Computed values

Within DFT (r2SCAN), orthorhombic PdVTi3 in Ima2 is found to have a local magnetic moment on V of 0.30 Bohr magnetons. Within DFT (r2SCAN), orthorhombic CuScGe2 in Cmcm is found to have a ρλ product along the least favorable axis of 33.6 ×10⁻¹⁶ Ω m². Within DFT (r2SCAN), hexagonal Ir3Lu5 in P6_3/mcm is found to have an Im ε_inter at ħω = 0.5 eV of 56, an Im ε_inter at ħω = 0.75 eV of 42, an Im ε_inter at ħω = 1 eV of 38, an Im ε_inter at ħω = 1.25 eV of 35, an Im ε_inter at ħω = 1.5 eV of 33 and an Im ε_inter at ħω = 2 eV of 24. monoclinic K4HBrCl2 in P2/m was studied in r2SCAN+rVV10, where its average QTAIM charge of K equals 0.83 e, its average QTAIM charge of H equals -0.80 e, its average QTAIM charge of Br equals -0.83 e and its average QTAIM charge of Cl equals -0.85 e. Within DFT (r2SCAN), tetragonal Sc5As4P in I4/m is found to have a plasma frequency ωp of 2.64 eV, a √⟨v_F²⟩ of 7.23 ×10⁵ m/s, a resistivity–mean free path product (ρλ) of 51.8 ×10⁻¹⁶ Ω m², a plasma frequency along the direction where it is lowest of 2.61 eV, an ωp,max of 2.65 eV and a ρλ product along the best axis of 51.2 ×10⁻¹⁶ Ω m². Within DFT (r2SCAN), monoclinic Na2Ge3P3 in C2/m is found to have a conduction-band density-of-states effective mass of 1.2 m_e, an effective conduction band density of states (300 K) of 3.5e+19 cm⁻³, a ΔE to next CB of 0.22 eV, an effective mass (holes) of 0.65 m_e, a hole DOS mass mdh of 2.0 m_e and a valence band effective density of states Nv at 300 K of 6.9e+19 cm⁻³. monoclinic Ti2ZrHfN4 in P2/m was studied in DFT (r2SCAN), where its shear modulus μ equals 174 GPa, its Young's modulus of elasticity equals 429 GPa, its Poisson's ratio σ equals 0.24, its density equals 8.18 g/cm^3, its bulk modulus B equals 272 GPa and its universal anisotropic index equals 0.19. tetragonal In5Ru4La9 in I4/mmm was studied in DFT (r2SCAN), where its real part of the dielectric constant at a wavelength of 633 nm equals 6.1 and its imaginary dielectric function ε2(633 nm) equals 20. monoclinic Ga2PtSr8 in C2/m was studied in r2SCAN+rVV10, where its plasma frequency ωp equals 2.02 eV, its √⟨v_F²⟩ equals 3.60 ×10⁵ m/s, its resistivity–mean free path product (ρλ) equals 48.1 ×10⁻¹⁶ Ω m², its plasma frequency along the direction where it is lowest equals 1.66 eV, its ωp,max equals 2.50 eV and its ρλ product along the best axis equals 33.3 ×10⁻¹⁶ Ω m². monoclinic Al2Zn4Ca3 in C2/m was studied in DFT (r2SCAN), where its ρλ product along the least favorable axis equals 23.9 ×10⁻¹⁶ Ω m². orthorhombic Fe2OF3 in Imma was studied in r2SCAN+U, where its valence band effective density of states Nv at 300 K equals 1.5e+21 cm⁻³, its separation of the two highest valence bands in the VBM spin channel equals 0.32 eV and its E_VBM − E_VBM(opposite spin) equals 1.27 eV. orthorhombic CuNiLaCa in Amm2 was studied in DFT (r2SCAN), where its Im ε_inter at ħω = 3 eV equals 9.9 and its Im ε_inter at ħω = 5 eV equals 3.8.